DFT results

r²SCAN gives BaPt3In2 in #191 an interband ε2 (0.5 eV) of 28, an interband ε2 (0.75 eV) of 38, an interband ε2 (1 eV) of 47, an interband ε2 (1.25 eV) of 31, an interband ε2 (1.5 eV) of 20 and an interband ε2 (2 eV) of 12.
r²SCAN gives Ba4AgIn in P4/mmm an interband ε2 (3 eV) of 5.8 and an interband ε2 (5 eV) of 3.3.
r²SCAN gives Mg2Cu9In in #166 an interband ε2 (3 eV) of 8.2 and an interband ε2 (5 eV) of 4.8.
r²SCAN gives Zr3Al2 in #127 an interband ε2 (3 eV) of 13 and an interband ε2 (5 eV) of 8.6.
r²SCAN gives YAu3Zn3 in #148 an interband ε2 (0.5 eV) of 57, an interband ε2 (0.75 eV) of 55, an interband ε2 (1 eV) of 39, an interband ε2 (1.25 eV) of 36, an interband ε2 (1.5 eV) of 33 and an interband ε2 (2 eV) of 27.
r²SCAN predicts that Ca6Ag5Al in #71 has an interband ε2 (3 eV) of 5.5 and an interband ε2 (5 eV) of 3.4.
r²SCAN predicts that YAg2Ga2 in P4/nmm has an interband ε2 (0.5 eV) of 42, an interband ε2 (0.75 eV) of 44, an interband ε2 (1 eV) of 32, an interband ε2 (1.25 eV) of 25, an interband ε2 (1.5 eV) of 17 and an interband ε2 (2 eV) of 12.
r²SCAN predicts that Zr5O2N5 in #12 has an interband ε2 (3 eV) of 4.0 and an interband ε2 (5 eV) of 7.1.
r²SCAN predicts that Sc3ZnAl3Ge2 in #189 has an interband ε2 (3 eV) of 17 and an interband ε2 (5 eV) of 9.4.
r²SCAN gives Ti2PdCu2 in P4/nmm an interband ε2 (0.5 eV) of 56, an interband ε2 (0.75 eV) of 32, an interband ε2 (1 eV) of 34, an interband ε2 (1.25 eV) of 27, an interband ε2 (1.5 eV) of 26 and an interband ε2 (2 eV) of 22.
r²SCAN gives Ca4Pt3Ag in R-3m an interband ε2 (3 eV) of 5.6 and an interband ε2 (5 eV) of 3.9.
r²SCAN predicts that FeNi6Cu in #123 has an interband ε2 (0.5 eV) of 41, an interband ε2 (0.75 eV) of 42, an interband ε2 (1 eV) of 37, an interband ε2 (1.25 eV) of 43, an interband ε2 (1.5 eV) of 36 and an interband ε2 (2 eV) of 24.
r²SCAN predicts that K5(CN2)3 in #229 has an interband ε2 (0.5 eV) of 0.12, an interband ε2 (0.75 eV) of 0.00, an interband ε2 (1 eV) of 0.00, an interband ε2 (1.25 eV) of 0.00, an interband ε2 (1.5 eV) of 0.00 and an interband ε2 (2 eV) of 0.00.
r²SCAN gives Pr2InGe2 in #127 an interband ε2 (3 eV) of 18 and an interband ε2 (5 eV) of 8.0.
r²SCAN gives YbAuCd in #62 an interband ε2 (3 eV) of 7.7 and an interband ε2 (5 eV) of 4.2.
r²SCAN predicts that PrRu2Si2 in #139 has an interband ε2 (0.5 eV) of 33, an interband ε2 (0.75 eV) of 29, an interband ε2 (1 eV) of 16, an interband ε2 (1.25 eV) of 12, an interband ε2 (1.5 eV) of 11 and an interband ε2 (2 eV) of 17.